1. HfTaVN₃ in #156: WC V/N 10 A^3/atom
2. In2Al2NAs3 in Pmm2, -1% uniaxial strain along [001]: PBEsol V/N 21 A^3/atom
3. PtAuAs₂ in #164: LDA V/N 19 A^3/atom
4. BeSe₂ in #58, under 4 GPa pressure: PET-MAD-S 1.6 (machine-learned potential) V/N 17 A^3/atom
5. RuTeCl in #2, P1̄ atomic arrangement with 54% mixed pairs: rev-vdW-DF2 V/N 23 A^3/atom
6. Al₂Ga₂NAs₃ in #156: GFN1-xTB (tight binding) V/N 20 A^3/atom
7. Hf₂Ti₂NbN₅ in #166, +2.4% (0001) biaxial strain: HSE06 V/N 11 A^3/atom
8. ReMoS₂Se₂ in #160: rev-vdW-DF2 V/N 19 A^3/atom